{"compound": "Σ27 (115)[1-10] symmetric tilt grain boundary in bcc Ta", "method": "RPBE", "remark": "the same calculation in r2SCAN missed its lab check; may depend on the cell's size", "EGB [J/m^2]": 1.379}
{"compound": "the (30-32)[1-210] symmetric tilt grain boundary in hcp Hf", "method": "RPBE", "remark": "the same calculation in r2SCAN missed its lab check; may depend on the cell's size", "EGB [J/m^2]": 0.694}